| Formula | System | Theory | Remark | Result |
|---|---|---|---|---|
| silicon (Si) | nearest-neighbor Zn_Si–As_Si pair, charge 0, spin 1/2, about Cs symmetry, nucleus: Zn with 3 Si at 2.34 to 2.42 Å and 1 As at 2.45 Å, part of the defect, 2.41 Å from the atom with the most spin | PBEsol on HSE06 geometries | the isotropic part lacks core polarization | isotropic hyperfine coupling constant of ⁶⁷Zn -5.05 MHz; axial hyperfine parameter b(⁶⁷Zn) (where A∥ = a + 2b) 7.18 MHz |
| a single Ru adatom at a close-packed step of Cu(100) | - | RPBE | the same calculation in r2SCAN+rVV10 missed its lab check on metal adatoms; the adatom is metastable, as it's lower once it enters or rearranges the surface | ΔE_ads at the bottom of the step, from the free atom (negative for exothermic adsorption) -3.675 eV |
| dissociative electron ionisation of an isolated TiCl₃(NC₄H₈) molecule giving neutral TiCl₂(NC₄H₈), Cl⁺ and 2 outgoing electrons | ligand: pyrrolidino | r2SCAN-D4//ωB97X-D3(BJ) | not checked against measurements | 0 K thermochemical threshold energy 17.46 eV |
| the reaction AlH3(N(CH3)3)* → AlH2(N(CH3)3)* + H* on Al-terminated γ-TiAl(110) | - | optB88-vdW//rev-vdW-DF2 | this method puts whole depositions too far uphill | energy of reaction with all species adsorbed separately -0.24 eV |